[ωB97X-D3(BJ)] ligand redistribution Ti(CH3)Cl3(g) + AlCl3(g) → TiCl4(g) + Al(CH3)Cl2(g): ΔS‡(298 K, 1 bar) relative to separated reactants on the singlet surface = -166.8 J/(mol K), zero-point energy correction to the activation enthalpy from separated reactants (singlet pathway) = 4.3 kJ mol⁻¹
[r2SCAN+rVV10] initially bare (100) surface of ZrN after replacing 7.2 N per nm² with 3 F each, simulation cell with a 0.84 nm² cross-section parallel to the surface (remark: a rebuilt layer, which a real surface needn't reach): Q_Bader (mean) of added F bound to 2 Zr = -0.75 e, average F–Zr bond length of added F bonded to 2 Zr = 2.125 angstrom
[RPBE on r2SCAN geometries] tantalum nitride in P-6m2, solute Ge atoms, element-rich limits at μi = μi(pure element) or where a vacancy formation energy reaches zero, other compounds neglected (remark: not checked against measurements): equilibrium Ea for interstitial diffusion from the ground-state site, Ta-rich = 8.81 eV, equilibrium Ea for interstitial diffusion from the ground-state site, N-rich = 10.70 eV
[HSE06 on r2SCAN geometries] AlSb (F-43m) with C on 6.25% of the Sb sites (1.1×10²¹ cm⁻³), periodic array of neutral dopants, at the undoped r2SCAN+rVV10 lattice, no spin-orbit coupling (remark: this method missed its lab check): computed Δ(EC − EV) of the pristine host with the same density p of jellium-compensated holes = 0.010 eV, hole optical mass in the jellium-doped pure host at equal carrier density = 0.437 m₀, bare plasma energy of the undoped host with the same number of holes in jellium = 1.84 eV
[r2SCAN+rVV10] NH2 on H-terminated Ge(110), all top-layer Ge dangling bonds capped by H, coverage 0.74 per nm², reacted: NH3 (with H from the surface, unbound) (remark: not checked against measurements; other products may be lower): energy change on reactive adsorption of the gas-phase molecule (negative if exothermic) = -1.82 eV
[RPBE] Si DB with Si_2O backbonding near the HfSiO4/Si(001) interface, 0.6 Å into the Si from interface 2, the lower (001) face of Si against HfSiO4, total charge 0, reaction: Si-H → bare Si + H on a nearby anion (remark: one path at one site in one model; the same calculation in HSE06 missed its lab check): ΔE‡ (forward) = 2.27 eV, barrier height for the reverse reaction = 0.49 eV, reaction energy, ΔE = 1.77 eV
[HSE06] tetragonal STO in I4/mcm, Mn_Ti, charge -1, spin 2, about C1 symmetry, nucleus: Ti with 6 O at 1.83 to 2.04 Å, 3.91 Å from the atom with the most spin (remark: not checked against measurements; some of the distortion may be the host's own): e²qQ/h of ⁴⁷Ti = -27.2 MHz, asymmetry parameter of the electric-field-gradient (EFG) tensor = 0.06
[B3LYP-D4/C-PCM with 12 explicit outer waters] Ta(HPO4)(H2PO4)(OH)3⁻ (aq), octahedral, singlet, ligand bound by 3 phosphoryl O, protonated at phosphoryl O ×3; ligand, in any protonation state: phosphate: ⟨r(Ta–O_phosphoryl)⟩ = 2.117 angstrom, Ta–O(H) bond length (avg.) = 1.922 angstrom, number of H-bonds donated to outer-shell waters = 4, no. of H-bonds accepted from outer H₂O = 9
[B3LYP-D4/C-PCM] third transition state in the aqueous cleavage of the Si-Si bond of SiF2-Si on an edge of a ten-atom cage cut from silicon and capped with H, as on a (100) face (a cluster model of silicon) by F⁻ with NH4⁺, 3 further explicit waters, etchant at 1 mol/L, its parts already together, associative path; at this point: Si-O forms: silicon–silicon separation along the bond to the leaving group = 5.125 angstrom, imaginary frequency magnitude = 124 cm^-1, d(Si–O) of the forming bond = 2.244 angstrom, attack angle relative to the bond to the leaving group = 29 °
[HSE06] near-interface N_O in an a-Al2O3/a-InGaZnO4 stack, d = 5.2 Å from interface 2 into a-Al2O3, local coordination 3 × Al (remark: one site in one model): net magnetic moment (spin only) in charge state +5 = 0.00 Bohr magnetons, distance from the N atom to its nearest bonded neighbor, O, in the +5 charge state = 1.169 angstrom, IAO partial charge on N (charge state +5) = 0.35 e
[PBEsol] Si0.5Ge0.5(001)-2×1 (clean), band of the antisymmetric deformation of SiH3 bonded to Si (2 modes per cell) at the reacting site after the step Si2H6(g) → Si2H5* + H* (at the two atoms of one dimer (bare Si and bare Si)), cell covering 2.5 square nanometres (remark: not checked against measurements; the product may have lower forms; rough, from few k-points): per-cell infrared absorption intensity summed over x and y in the surface plane = 44 km/mol
[HSE06] C-type scandia, Ce_Sc, Wyckoff 8a site, 6-fold coordinated by O, mean neighbour distance 2.12 Å (remark: not checked against measurements): ZPL energy for hole capture by the 0 charge state = 3.34 eV, E_rel (h⁺ capture at q = 0) = 1.28 eV, average phonon energy for hole capture in charge state 0 = 72 meV, HR factor S, lower limit (h⁺ capture, charge state 0) = 17.7, classical NMP hole-capture barrier (initial charge state 0) = 0.83 eV, emission maximum assuming radiative hole capture by a center of charge 0 = 2.06 eV
[RPBE on rescaled PBEsol geometries] rhodium metal in Fm-3m, (5 5 -1) surface plane, miscut from (110), without reconstruction (remark: not checked against measurements): E_vac − EF = 4.49 eV
[HSE06] HZO in Pc, (H_i + Al_Zr) complex, polar orthorhombic phase, Hf and Zr in alternate (001) planes, charge +1, spin 1/2, about C1 symmetry, nucleus: H with 1 O at 0.98 Å and 1 Hf at 2.46 Å, part of the defect, 3.36 Å from the atom with the most spin (remark: a lower, rearranged state exists): ¹H A-tensor principal component of least magnitude = -0.33 MHz, ¹H principal hyperfine coupling constant (intermediate in magnitude) = -2.82 MHz, largest-magnitude principal value of the ¹H hyperfine tensor = 3.91 MHz
[r2SCAN] TiB2 in P6/mmm, AlB2-type structure, in tension along [2-1-10], other stresses relaxed: elastic strain energy per atom under a tensile strain of 1% = 1.7 meV/atom, elastic strain energy per atom under a tensile strain of 2.5% = 10.4 meV/atom, elastic strain energy per atom under a tensile strain of 5% = 39.6 meV/atom, elastic strain energy per atom under a tensile strain of 7.5% = 84.9 meV/atom, elastic strain energy per atom under a tensile strain of 10% = 143.9 meV/atom, elastic strain energy per atom under a tensile strain of 12.5% = 214.0 meV/atom
[r2SCAN molecular dynamics] monoclinic HfO2(-111), initially bare, with O replaced by 2 Cl at 0.8 per nm², recoil ejection of HfCl from the surface, whole HfCl group kicked away from the surface along its normal, ligands shared with neighbours included, 6 Hf-O and 1 Cl-Hf surface bonds, Hf 2.45 Å below the topmost atom, 1.31 nm² slab cell at 0 K (remark: not checked against measurements; it probably comes clear as an ion, and the cost of making it neutral is counted; may be off, as the trajectory didn't conserve energy well; it passes close to another atom; the threshold for a recoil of one of its atoms alone could be quite different): recoil threshold Eth, Hf removed as HfClO2 = 19.3 eV
[HSE06] vacant Al site close to the coherent, pseudomorphic Al0.5Ga0.5N/GaN(0001) interface, 6.0 Å into Al0.5Ga0.5N from interface 2, the N-polarity (000-1) surface of GaN adjoining Al0.5Ga0.5N, 4 N first neighbours (remark: one site in one model): net magnetic moment (spin only) in charge state -3 = 0.00 Bohr magnetons, smallest N-N interatomic distance across the vacant site (charge state -3) = 3.54 angstrom
[ωB97X-D3(BJ)] reaction of MoO(NH2)2Cl2 with NH3 to form MoO(NH2)3Cl and HCl in the gas phase: first reactant's reacting Mo–Cl bond length = 2.44 angstrom, first-reactant Mayer bond order for the Mo–Cl bond that undergoes reaction = 0.91, q_Hirshfeld(Mo) in the first reactant = 0.86 e, bond distance d(H–N) (reactant 2, reacting bond) = 1.01 angstrom, Mayer bond order of the second reactant's reacting hydrogen–nitrogen bond = 1.00
[r2SCAN] a-InGaO (In:Ga = 1:1), O atom (bonded to 2 In and 2 Ga; to 1 In and 2 Ga without the defect; 3.15 Å from the defect) at an O vacancy holding two H (charge 0; as two H on metals; the missing O was bonded to 2 In and 1 Ga; nearest metals Ga at 1.7 Å, In at 2.2 Å, In at 2.2 Å, In at 3.6 Å and Ga at 3.7 Å) (remark: such values missed their lab check; a learned potential made the glass): ¹⁷O quadrupolar coupling constant C_Q = 3.62 MHz, EFG tensor asymmetry = 0.44
[BEEF-vdW + harmonic transition-state theory on rescaled rev-vdW-DF2 geometries and vibrations] H migration at Ru(10-11) (toward the bulk), 1.5 hydrogen atoms nm⁻², shallow (≤ 2.15 Å) to deeper (2.15–4.3 Å) subsurface site, each the most stable in its range, no quantum tunneling (remark: the same calculation in rev-vdW-DF2 missed its lab check): lg(k/s⁻¹) at 200 °C = 8.4, lg(k/s⁻¹) at 300 °C = 9.2, lg(k/s⁻¹) at 400 °C = 9.8
[r2SCAN+rVV10] alpha-cristobalite SiO2 (101) surface carrying 4.9 × 10¹⁴ single silanols/cm², band of the Hf-Cl stretch of Cl bonded to Hf (mixed with the Hf-O stretch of OH bonded to Hf and Si; the lower in wavenumber of 2 such; one mode per cell) at the reacting site after the step O-HfCl3* + MeOH → O-HfCl2(OMe)* + HCl (earlier: HfCl4 binds at O-H and loses Cl as HCl), cell covering 1.6 square nanometres (remark: such values missed their lab check in r2SCAN+rVV10; the product may have lower forms; less sure, as it couples to atoms that were held): ω_harm = 332 cm^-1, vibrational wavenumber in the harmonic approximation with hydrogen exchanged for deuterium = 320 cm^-1
[r2SCAN+rVV10] hydroxylated α-Al2O3(0001) (15.3 bridging OH nm⁻²), reaction O-Al(OMe)2* + H2O → O-Al(OH)(OMe)* + MeOH (co-reactant's ligand exchange; following O-H* + Al(OMe)3 → O-Al(OMe)2* + MeOH; the grafted Al is bonded to one O and two OH of the surface), calculated in a cell of 1.37 square nanometers: ε_HOMO of the product slab relative to the vacuum level after removal of any volatile product = -5.64 eV, energy of the slab's lowest unoccupied state relative to the vacuum level after reaction and removal of any gas-phase product = -0.81 eV, Δμ⊥ per cell after the step vs. the surface before it (positive outward, any gas product removed) = 0.04 e Å
[ωB97M-V//ωB97X-D3(BJ)] gas-phase dissociation WO2(NEt2)2⁺ → WO(NEt2)2 + O⁺ (remark: not checked against measurements): dissociation energy at 0 K = 12.94 eV
[PBEsol] otherwise pristine 2×1-reconstructed silicon (001) surface, band of the antisymmetric Si-H stretch of SiH2 bonded to two Ge (one mode per cell) at the reacting site before the step SiH2* → SiH* + H* (bridging neighbouring atoms of two dimers in one row (Ge and Ge)), cell covering 2.4 square nanometres: average bond length for the stretching mode = 1.506 angstrom
[HSE06+D3(BJ)] complex of one oxygen vacancy and 2 hydrogen atoms near the interface of amorphous HfO2 on single-layer MoS2, a-HfO2 side of interface 1, d = 1.1 Å (remark: one site in one model; the passivant doesn't stay bonded at the defect; the defect moves or rebonds away from this site): net magnetic moment (spin only) in charge state +4 = 0.00 Bohr magnetons
[HSE06] gallium nitride, Re_Ga, charge +3, spin 1/2, about Cs symmetry, nucleus: Ga with 4 N at 1.92 to 2.08 Å, 3.28 Å from the atom with the most spin, mean of 2 alike: ⁶⁹Ga quadrupolar coupling constant CQ = 41.5 MHz, asymmetry parameter of the electric-field-gradient (EFG) tensor = 0.05, site spin magnetisation (Voronoi-cell integration) = 0.011 electrons, Ns↑ − Ns↓ in the atom's PAW sphere = 0.002 electrons, p-orbital spin population in the atom's PAW sphere = 0.008 electrons, d-projected spin magnetization within the atom's PAW sphere = 0.002 electrons
[optB88-vdW//rev-vdW-DF2] the reaction chd* → cyclo[CH2CHCHCHCHCH]* + H* on Ir(111) precovered with 5.8 CO per nm², 1.03 nm² cell, chd: 1,3-cyclohexadiene (remark: the same calculation in rev-vdW-DF2 missed its lab check on clean surfaces' barriers; the layer rearranges into a higher form than its reference, and a lower one may exist): forward activation barrier from the adsorbed reactant = 0.69 eV, transition-state destabilization relative to the clean surface, both energies referenced to the gas (positive = less stable) = 0.82 eV
[r2SCAN ΔSCF on r2SCAN+rVV10 geometries] bare, unpassivated (101) surface of the anatase polymorph of TiO2, surface O atom (bonded to 3 Ti, and to Cl of the adsorbate; 0.5 Å below the adsorbate-free surface's top heavy atom) beside intact adsorbed ClF3, areal coverage of 0.86 per square nanometer (remark: its lab check passed, but had no case like this; at best metastable, as a reacted form is lower): binding energy Eb of the oxygen 1s level with respect to the vacuum level of the surface without adsorbates (calibrated to one measured line) = 536.47 eV, O 1s CLS relative to the substrate component = 0.89 eV, O 1s initial-state shift vs. the substrate line = 0.80 eV, O 1s XPS shift due to final-state effects, measured from the substrate's own peak = 0.09 eV
[r2SCAN] Ti-doped α-Ga2O3 (R-3c) with 3.12% of the Ga sites substituted (1.3×10²¹ cm⁻³), periodic charge-neutral dopants, lattice of the undoped crystal from r2SCAN, site point group 1, no spin-orbit coupling (remark: not checked against measurements; another form is close in energy, and other methods may prefer it; dopant states pin the Fermi level, so the carrier count is an estimate): average energy of the next-to-lowest majority-spin Ti d band within the conduction band, from the valence band edge = 4.69 eV, lower band edge of the next-to-lowest majority-spin Ti d level inside the conduction band, above EV = 4.57 eV, maximum energy of the second-lowest majority-spin Ti d level within the conduction band above the VBM = 4.77 eV, electron occupancy of the next-to-lowest majority-spin Ti d level lying in the conduction band = 0.0 %, share on Ti of the second-lowest majority-spin Ti d level in the conduction band = 81 %
[RPBE] diffusion of iron along a Σ7 (321)[-111] symmetrical tilt grain boundary in face-centered cubic aluminum (remark: the same calculation in r2SCAN missed its lab check): total activation energy for diffusion along [-111] = 1.26 eV, total activation energy for diffusion along [1-45] = 1.26 eV
[PBE0-D3(BJ)//ωB97X-D3(BJ)] oxidative addition Rh(CH2CHCH2)(CO)2(g) + PH3(g) → RhH(CH2CHCH2)(PH2)(CO)2(g) (remark: the same calculation in ωB97M-V missed its lab check on transition metals' reaction enthalpies; a species has a lower, rearranged form): ΔH_rxn at 298 K = 17.6 kJ mol⁻¹
[HISS] interstitial H atom in the vicinity of the a-La2O3/a-HfO2 interface, host a-La2O3, depth from interface 2: 6.3 Å, bonded neighbors: 1 O at q = +1, 4 La at q = -1, Fermi level: VBM of a-La2O3, reservoir: H2 molecules (remark: one site in one model; the H stays a proton, with its electrons on the stack's own atoms; not checked against measurements): formation energy of the 0 charge state = 0.69 eV